First-principles data

YCoIn (space group C2/m) / r2SCAN meta-GGA / volume per atom: 20.5 Å³/atom
VCo3Ge3Si (space group R3) / DFT (PBEsol) / E_form: -0.29 eV/atom
RhZn7 (space group Fm-3m), lattice fixed to that of RhPd7 / DFT (PBEsol) / ⟨dNN⟩: 2.730 Å / avg. NN distance at the Zn site (12 neighbors): 2.730 Å
Cs2NaMnH6 (space group P-3m1), magnetic moments in a 120° spiral / CAM-B3LYP / net spin moment: 0.00 μB/atom